According to PBE0-D3(BJ)//ωB97X-D3(BJ), the gas-phase dissociative ionization e⁻ + CoMe(CO)2 → Co(CO)2⁺ + CH3 + 2 e⁻ (remark: not checked against measurements) has a thermodynamic threshold energy at 0 K of 8.78 eV.
At the PBE0-D3(BJ)//ωB97X-D3(BJ) level, the gas-phase dissociative ionization e⁻ + SeMe(CF3) → Se(CF3)⁺ + CH3 + 2 e⁻ (remark: not checked against measurements) shows a thermodynamic threshold energy at 0 K of 12.67 eV.
According to B2GP-PLYP-D3(BJ)//ωB97X-D3(BJ), the gas-phase dissociative electron attachment e⁻ + InF3(PMe3) → InF2(PMe3)⁻ + F (remark: not checked against measurements) has a thermodynamic threshold energy at 0 K of 2.49 eV.
At the PBE0-D3(BJ)//ωB97X-D3(BJ) level, dissociative electron capture by gaseous GeCl(NH₂)₃ to give Ge(NH₂)₃⁻ and atomic chlorine (remark: not checked against measurements) shows a thermodynamic threshold energy at 0 K of 2.82 eV.
According to r2SCAN-D4//ωB97X-D3(BJ), the gas-phase dissociative ionization e⁻ + InMe2(NH3) → InMe(NH3)⁺ + CH3 + 2 e⁻ (remark: not checked against measurements) has a thermodynamic threshold energy at 0 K of 7.65 eV.
At the ωB97M-V//ωB97X-D3(BJ) level, the gas-phase dissociative ionization e⁻ + 4-NCC6H4NH2 → C6H6N⁺ (SMILES Nc1cc[c]cc1) + CN + 2 e⁻ (parent molecule: 4-aminobenzonitrile) shows a thermodynamic threshold energy at 0 K of 13.74 eV.
According to CCSD(T)//ωB97X-D3(BJ), dissociative electron capture by gaseous GaH₂I to give GaH₂⁻ and atomic iodine (remark: not checked against measurements) has a thermodynamic threshold energy at 0 K of 2.06 eV.
According to B2GP-PLYP-D3(BJ)//ωB97X-D3(BJ), the gas-phase dissociative electron attachment e⁻ + VMe → V⁻ + CH3 (remark: not checked against measurements) has a thermodynamic threshold energy at 0 K of 1.76 eV.
According to ωB97M-V//ωB97X-D3(BJ), the gas-phase dissociative ionization e⁻ + SiF2(NMe2) → SiF(NMe2)⁺ + F + 2 e⁻ (remark: not checked against measurements) has a thermodynamic threshold energy at 0 K of 13.27 eV.
According to B2GP-PLYP-D3(BJ)//ωB97X-D3(BJ), the gas-phase dissociative ionization e⁻ + HfCl(OMe)2 → Hf(OMe)2⁺ + Cl + 2 e⁻ (remark: not checked against measurements) has a thermodynamic threshold energy at 0 K of 11.23 eV.
At the r2SCAN-D4//ωB97X-D3(BJ) level, IrCl⁺ formation from gas-phase IrOCl (e⁻ + IrOCl → IrCl⁺ + O + 2e⁻) (remark: not checked against measurements) shows a thermodynamic threshold energy at 0 K of 14.59 eV.
According to ωB97M-V//ωB97X-D3(BJ), the gas-phase dissociative electron attachment e⁻ + Al(MeCp)Me → AlMe + MeCp⁻ (remark: not checked against measurements) has a thermodynamic threshold energy at 0 K of 0.24 eV.
At the ωB97M-V//ωB97X-D3(BJ) level, the gas-phase ion-pair formation e⁻ + MgS → Mg⁺ + S⁻ + e⁻ (remark: not checked against measurements) shows a thermodynamic threshold energy at 0 K of 7.53 eV.
According to PBE0-D3(BJ)//ωB97X-D3(BJ), the gas-phase dissociative ionization e⁻ + Ru(acac)2(CO)2 → Ru(acac)2(CO)⁺ + CO + 2 e⁻ (acac: acetylacetonato) (remark: not checked against measurements) has a thermodynamic threshold energy at 0 K of 8.55 eV.
According to CCSD(T)//ωB97X-D3(BJ), the gas-phase dissociative ionization e⁻ + SnHBr2 → SnBr2 + H⁺ + 2 e⁻ (remark: not checked against measurements) has a thermodynamic threshold energy at 0 K of 14.67 eV.
At the ωB97M-V//ωB97X-D3(BJ) level, the gas-phase dissociative ionization e⁻ + OSiMe3 → SiMe3⁺ + O + 2 e⁻ (parent molecule: trimethylsiloxyl radical) (remark: not checked against measurements) shows a thermodynamic threshold energy at 0 K of 11.11 eV.
At the ωB97M-V//ωB97X-D3(BJ) level, gas-phase dissociative attachment (e + HfCl₃(NSi₂H₆) → NSi₂H₆⁻ + HfCl₃) (remark: not checked against measurements) shows a thermodynamic threshold energy at 0 K of 2.04 eV.
At the r2SCAN-D4//ωB97X-D3(BJ) level, the gas-phase dissociative ionization e⁻ + C6H5I → C6H4I⁺ (SMILES Ic1[c]cccc1) + H + 2 e⁻ (parent molecule: iodobenzene) shows a thermodynamic threshold energy at 0 K of 12.95 eV.
At the CCSD(T)//ωB97X-D3(BJ) level, the gas-phase dissociative ionization e⁻ + SiHBrI2 → SiHBrI⁺ + I + 2 e⁻ (remark: not checked against measurements) shows a thermodynamic threshold energy at 0 K of 10.43 eV.
At the r2SCAN-D4//ωB97X-D3(BJ) level, dissociative ionization of gaseous Nb(SH)₄ to Nb(SH)₃⁺ + SH + 2e⁻ by electron impact (remark: not checked against measurements) shows a thermodynamic threshold energy at 0 K of 10.79 eV.
At the r2SCAN-D4//ωB97X-D3(BJ) level, the gas-phase dissociative ionization e⁻ + GeH2(PH3) → GeH2 + PH3⁺ + 2 e⁻ (remark: not checked against measurements) shows a thermodynamic threshold energy at 0 K of 10.71 eV.
According to B2GP-PLYP-D3(BJ)//ωB97X-D3(BJ), dissociative electron capture by gaseous GeF₂(NH₂) to give GeF(NH₂)⁻ and atomic fluorine (remark: not checked against measurements) has a thermodynamic threshold energy at 0 K of 3.02 eV.
According to r2SCAN-D4//ωB97X-D3(BJ), the gas-phase dissociative electron attachment e⁻ + SnH2(OMe2) → SnH(OMe2) + H⁻ (remark: not checked against measurements) has a thermodynamic threshold energy at 0 K of 2.00 eV.
At the PBE0-D3(BJ)//ωB97X-D3(BJ) level, the gas-phase electron-impact dissociative ionization Si(OH) + e⁻ → OH⁺ + Si + 2e⁻ (remark: not checked against measurements) shows a thermodynamic threshold energy at 0 K of 17.91 eV.
At the ωB97M-V//ωB97X-D3(BJ) level, SbOCl⁺ formation from gas-phase SbO₂Cl (e⁻ + SbO₂Cl → SbOCl⁺ + O + 2e⁻) (remark: not checked against measurements; unsure, as CCSD(T) disagrees) shows a thermodynamic threshold energy at 0 K of 11.93 eV.
According to B2GP-PLYP-D3(BJ)//ωB97X-D3(BJ), the gas-phase dissociative electron attachment e⁻ + ScCl2(OMe) → ScCl2 + OCH3⁻ (remark: not checked against measurements) has a thermodynamic threshold energy at 0 K of 3.80 eV.
At the PBE0-D3(BJ)//ωB97X-D3(BJ) level, the gas-phase dissociative ionization e⁻ + TiCpF → TiCp⁺ + F + 2 e⁻ (remark: not checked against measurements) shows a thermodynamic threshold energy at 0 K of 12.10 eV.
According to ωB97M-V//ωB97X-D3(BJ), the gas-phase dissociative electron attachment e⁻ + SnMe(NMe2)2 → Sn(NMe2)2⁻ + CH3 (remark: not checked against measurements) has a thermodynamic threshold energy at 0 K of 0.50 eV.
According to B2GP-PLYP-D3(BJ)//ωB97X-D3(BJ), the gas-phase dissociative electron attachment e⁻ + TiCl3(OPh) → TiCl3 + OPh⁻ (remark: not checked against measurements) has a thermodynamic threshold energy at 0 K of 1.30 eV.
At the PBE0-D3(BJ)//ωB97X-D3(BJ) level, the gas-phase dissociative electron attachment e⁻ + LaCl → La + Cl⁻ (remark: not checked against measurements; includes a large, rough spin-orbit shift; a ground state's spin is unsure; an atom's spin-orbit lowering may be too small) shows a thermodynamic threshold energy at 0 K of 1.56 eV.
At the r2SCAN-D4//ωB97X-D3(BJ) level, the dissociation of an isolated AsOF molecule into AsO and F⁻ upon capture of a free electron (remark: not checked against measurements) shows a thermodynamic threshold energy at 0 K of 1.57 eV.
At the CCSD(T)//ωB97X-D3(BJ) level, the gas-phase dissociative electron attachment e⁻ + BMe3(OH2) → BMe2(OH2)⁻ (as loosely held pieces) + CH3 (remark: not checked against measurements) shows a thermodynamic threshold energy at 0 K of 3.73 eV.